AsCl5 in Pmmn by HSE06 => computed band gap 2.6 eV
ordered Cs0.2Rb0.8I in Pmma, No. 51 by r²SCAN => computed least direct gap 4.14 eV
Co1 O1 Tl8 in R-3m, No. 166, double counting: fixed, kelvin: 600 by PBEsol+DMFT at 600 K with a fixed double counting, paramagnetic => paramagnet's gap by DMFT 0.0 eV, paramagnet's largest lasting local moment along one axis by DMFT 2.7 μB, largest instantaneous local moment along one axis by DMFT 2.77 μB
Be7 S3 Se4 in P63, No. 173 by HSEsol => net magnetic moment 0.0 μB per atom
Hf3 O12 Y4 in P-1, No. 2 by GGA-PBE => computed least direct gap 4.60 eV
B1 Be2 N4 P1 in I-4, No. 82 by PBEsol, harmonic => lowest optical phonon at Γ (negative if imaginary) by PBEsol 517 cm⁻¹, highest phonon at Γ without the LO shift by PBEsol 948 cm⁻¹, lowest phonon among the waves that double the cell (negative if imaginary) by PBEsol 297 cm⁻¹, most imaginary phonon (negative, or 0 if there is none) by PBEsol 0 cm⁻¹, top of the phonon spectrum by PBEsol 1138 cm⁻¹, mean phonon frequency by PBEsol 694 cm⁻¹
O6 Pb2 Ti1 V1 in P4mm, No. 99 by r2SCAN+U => density 7.51 g/cm³, energy above competing phases 8 meV/atom
Br6 Cs2 In1 Lu1 in P21/c, No. 14 by GGA-PBE => net magnetic moment 0.0 μB per atom